First-principles data

Task: estimate the r²SCAN result for Cu2VO5 (Pnnm) (remark: has imaginary modes).
Answer: softest phonon mode frequency (negative if unstable) -109 cm-1 and high-frequency edge of the phonon DOS 905 cm-1

Q: What does r²SCAN give for BaHo2O4 (Pnma) (at 600 K)?
A: The median mean free path of heat-carrying phonons is 18 nm, the κ-weighted median phonon speed is 2.5 km s⁻¹ and the median phonon lifetime (heat-carrying modes) is 6.4 ps.